Computed values

Nb₂MoNi in P4/mmm; HSE12s; DOS within ~0.4 eV of EF 0.666 states/eV per atom
Nb₂RhAl₃ in P6₃/mmc, neutral antisite Nb on the Al sublattice (Nb_Al), simulation box of 36 atoms; r2SCAN meta-GGA; DOS within ~0.4 eV of EF 0.546 states/eV per atom
YHfGe in P4/nmm, neutral Y vacancy (V_Y), 24 atoms per supercell, pure elements as reference; r2SCAN meta-GGA; E_form 3.7 eV
LiLa₂FeO₆ in R3̄, S replacing O (S_O), dopant: S, 8.33%; r2SCAN+rVV10 (remark: not the ground state); total spin magnetic moment of the cell 6 μ_B; maximum spin magnetic moment on a single atom 2.472 μ_B
BaSiF₆ in Fm3̄m, (1 1 0) surface, 12.1 Å thin film; r2SCAN+D4; surface energy γ 0.5 J m⁻²
delta′-Ti₂N, vanadium replacing Ti, dopant: V, 12.5%; HSEsol; DOS within ~0.4 eV of EF 0.339 states/eV per atom
Y6In2C in Fm-3m, (111) surface, 5.6 Å film; DFT (PBEsol); DOS within ~0.2 eV of EF 1.327 states/eV per atom
Sb₂AsS₂, 2D sheet; DFT (PBEsol); electron affinity (EA) 3.6 eV
Na₂ScSbS₄ in P2/m; MACE-MPA-0+D3(BJ) (machine-learned potential); incompressibility 49 GPa
Mg2La in P63/mmc, Al substituting for Mg (site 1 of 2), 1 in 24; DFT (PBEsol); substitution energy E_sub -0.4 eV
CrPd8 in I4/mmm, (100) surface, 12.3 Å film; PET-OMat-S (machine-learned potential) (remark: not the ground state); surface energy γ 1.7 J m⁻²
HfPd9Sn2 in P4/mmm, Al substituting for Sn, 1 in 4; WC; DOS within ~0.4 eV of EF 0.347 states/eV per atom
Ru₂AgCuNi₂ in Pm; r2SCAN meta-GGA; DOS within ~0.4 eV of EF 0.862 states/eV per atom; spin polarization near the Fermi level -13.16 %; maximum spin magnetic moment on a single atom 1.451 μ_B
Mg₄IrPdIn₂ in P6̄m2, neutral Mg vacancy (V_Mg) (next to 3 In, 1 Ir, 4 Mg and 3 Pd), simulation box of 32 atoms; SG4; DOS within ~0.4 eV of EF 0.447 states/eV per atom
InCu₃O₂ in Cmce; SevenNet-l3i5 (machine-learned potential) (remark: without LO-TO splitting); top zone-centre optical mode 606 cm⁻¹
Co₃Pd, film with its surfaces parallel to the (0001) planes, approximately 8 Å thick; DFT (PBEsol); magnetization M 1.4 μ_B/atom